Simulation summary

Calculations on lithium diffusing by the vacancy mechanism in tetragonal Al3Ru2 [I4/mmm] (substitutional on the Ru site, paired with V_Ru) with r²SCAN (remark: not checked against measurements; an upper bound; activation energies built on it missed their lab check) yield a migration barrier within the (001) plane of 3.34 eV, an upper bound on the barrier to 3D long-range migration, Em of 6.12 eV and a maximum saddle-point energy of the dopant-moving jumps, with the lowest dopant–vacancy pair as zero of 1.71 eV.

Calculations on germanium diffusing by the vacancy mechanism in cubic ruthenium monosilicide [Pm-3m] (substitutional on the Ru site, paired with V_Ru) with optB86b-vdW on r²SCAN geometries (remark: not checked against measurements; an upper bound; activation energies built on it missed their lab check) yield a migration barrier in all three dimensions of 2.88 eV and a maximum saddle-point energy of the dopant-moving jumps, with the lowest dopant–vacancy pair as zero of 0.66 eV.

Calculations on diffusion of interstitial zinc in orthorhombic rhodium monosilicide [Pnma] (short axis b, intermediate axis a, long axis c) with optB86b-vdW on r²SCAN geometries (remark: not checked against measurements) yield an Em along [010] of 0.31 eV, a migration barrier within the (100) plane of 0.65 eV, a migration barrier in all three dimensions of 1.47 eV and a formation energy of the highest transition state for Zn migration, referenced to bulk Zn of 2.79 eV.

Calculations on beryllium diffusing by the vacancy mechanism in hexagonal molybdenum monophosphide [P-6m2] (substitutional on the P site, paired with V_P) with PBEsol on r²SCAN geometries (remark: not checked against measurements; activation energies built on it missed their lab check) yield a migration barrier within the (001) plane of 2.03 eV, an upper bound on the barrier to 3D long-range migration, Em of 4.78 eV and a maximum saddle-point energy of the dopant-moving jumps, with the lowest dopant–vacancy pair as zero of 0.99 eV.

With RPBE, we obtain for diffusion of the interstitial B along the Σ7 (321)[-111] symmetric tilt grain boundary in CsCl-type RuAl (remark: not checked against measurements) an activation energy for migration along [-111] of 0.96 eV, an activation energy for migration along [1-45] of 2.38 eV, a minimum migration barrier over directions, relative to the bulk value of -0.34 eV and a migration barrier in the easiest direction minus the bulk's, plus the segregation energy of -1.65 eV.

Calculations on diffusion of interstitial gold in cubic scandium sesquioxide (path: the lowest for long-range travel, charge +1) with GGA-PBEsol (remark: not checked against measurements) yield a migration energy of 1.17 eV.

Calculations on calcium diffusing by the vacancy mechanism in cubic columbium carbide [Fm-3m] (substitutional on the Nb site, paired with V_Nb) with RPBE on r²SCAN geometries (remark: not checked against measurements; the ideal crystal is unstable in this method; activation energies built on it missed their lab check) yield a migration barrier in all three dimensions of 4.77 eV and a maximum saddle-point energy of the dopant-moving jumps, with the lowest dopant–vacancy pair as zero of 3.51 eV.

With optB86b-vdW on r²SCAN geometries, we obtain for rhodium diffusing by the vacancy mechanism in hexagonal pentatitanium trisilicide [P6_3/mcm] (substitutional on the Ti site, paired with V_Ti) (remark: not checked against measurements; activation energies built on it missed their lab check) an Em along [001] of 2.75 eV, an upper bound on the barrier to 3D long-range migration, Em of 3.33 eV and a maximum saddle-point energy of the dopant-moving jumps, with the lowest dopant–vacancy pair as zero of 2.75 eV.

Calculations on the tungsten vacancy at the silicon/tungsten-terminated (110) face of WSi2 in the C11b structure (bulk-terminated surface) with RPBE (remark: the same calculation in r2SCAN missed its lab check on pure metals' adatoms; its lowest form is Si vacancy plus Si on W's site; may not be converged with the cell's size; this ideal face wouldn't be stable in equilibrium) yield a hopping barrier across [-110] of 2.27 eV.

Calculations on scandium diffusing by the vacancy mechanism in trigonal tungsten hemicarbide [P-31m] (substitutional on the W site, paired with V_W) with r²SCAN (remark: not checked against measurements; activation energies built on it missed their lab check) yield a migration barrier within the (001) plane of 3.20 eV, an upper bound on the barrier to 3D long-range migration, Em of 3.28 eV and a maximum saddle-point energy of the dopant-moving jumps, with the lowest dopant–vacancy pair as zero of 2.33 eV.

Calculations on diffusion of interstitial bromine in anatase titanium(IV) oxide (path: the lowest for long-range travel, charge +1) with GGA-PBEsol (remark: not checked against measurements) yield a migration energy of 1.08 eV, a pressure derivative of the migration barrier, dE_m/dP of 1.6 Å^3, a dE_m/dε for in-plane biaxial strain, (001) plane (ε > 0 in tension) of -110 meV/%, a minimum strain derivative of the migration barrier over orientations, uniaxial stress along [100] (tensile strain positive) of -176 meV/% and a maximum strain derivative of the migration barrier over orientations, uniaxial stress along [100] (tensile strain positive) of 84 meV/%.

Calculations on diffusion of interstitial silicon in zinc-blende aluminium arsenide [F-43m] (path: the lowest for long-range travel, charge +2) with r²SCAN (remark: not checked against measurements) yield a migration energy of 1.26 eV, a pressure derivative of the migration barrier, dE_m/dP of 7.2 Å^3, a dE_m/dε for in-plane biaxial strain, (001) plane (ε > 0 in tension) of -36 meV/%, a minimum strain derivative of the migration barrier over orientations, uniaxial stress along [110] (tensile strain positive) of -27 meV/% and a maximum strain derivative of the migration barrier over orientations, uniaxial stress along [110] (tensile strain positive) of -8 meV/%.

Calculations on Ir migration by the vacancy mechanism in TiAl3 [I4/mmm] (starting from Ir on Al's site and a vacancy of Al, whose lowest pair has Ir moved to Ti's site) with r²SCAN (remark: not checked against measurements; activation energies built on it missed their lab check) yield a migration barrier within the (001) plane of 1.59 eV, an upper bound on the barrier to 3D long-range migration, Em of 2.19 eV and a maximum saddle-point energy of the dopant-moving jumps, with the lowest dopant–vacancy pair as zero of 1.59 eV.

With optB86b-vdW on r²SCAN geometries, we obtain for osmium diffusing by the vacancy mechanism in cubic titanium(III) nitride [Fm-3m] (substitutional on the Ti site, paired with V_Ti) (remark: not checked against measurements; activation energies built on it missed their lab check) a migration barrier in all three dimensions of 3.62 eV and a maximum saddle-point energy of the dopant-moving jumps, with the lowest dopant–vacancy pair as zero of 3.57 eV.

With PBEsol on r²SCAN geometries, we obtain for gallium diffusing by the vacancy mechanism in cubic TiRu [Pm-3m] (substitutional on the Ti site, paired with V_Ti) (remark: not checked against measurements; an upper bound; activation energies built on it missed their lab check) a migration barrier in all three dimensions of 2.69 eV and a maximum saddle-point energy of the dopant-moving jumps, with the lowest dopant–vacancy pair as zero of 2.02 eV.

With PBEsol on r²SCAN geometries, we obtain for germanium diffusing by the vacancy mechanism in trigonal niobium subnitride [P-31m] (substitutional on the Nb site, paired with V_Nb) (remark: not checked against measurements; activation energies built on it missed their lab check) a migration barrier within the (001) plane of 3.27 eV, an upper bound on the barrier to 3D long-range migration, Em of 3.27 eV and a maximum saddle-point energy of the dopant-moving jumps, with the lowest dopant–vacancy pair as zero of 0.73 eV.